First-principles data

Formula  Case  Theory  Remark  Result
dimerized Ge(100) (2×1) with a monolayer of Cl, one on each dimer atom  surface Ge atom (bonded to 4 Ge; 3.3 Å below the surface's top heavy atom; one of 8 alike)  HSE06 ΔSCF on r2SCAN+rVV10 geometries  a 3p hole stands in for the 3d one  Ge 3d5/2 BE (vs. E_vac, one-point calibration to experiment) 35.30 eV; EB(Ge 3d5/2) − EB(substrate Ge 3d5/2) -0.07 eV
Si0.5Ge0.5(100) with all dimers as OH–Si–Ge–H, alternating in orientation along the row  surface Ge atom (bonded to H and 2 Ge, and to C of the adsorbate; 1.4 Å below the adsorbate-free surface's top heavy atom) beside reacted CO2 (inserted into a surface Ge-Si bond), surface coverage 0.82 nm⁻²  r2SCAN ΔSCF on r2SCAN+rVV10 geometries  one random arrangement of the alloy; a 3p hole stands in for the 3d one; other products may be lower  germanium 3d5/2 ionisation energy referred to the adsorbate-free surface's vacuum level after calibration against a single measured line 33.85 eV; EB(Ge 3d5/2) − EB(substrate Ge 3d5/2) 0.54 eV; initial-state component of the Ge 3d5/2 binding energy shift with respect to the substrate line 0.18 eV; final-state contribution to the Ge 3d5/2 core-level shift relative to the substrate peak 0.36 eV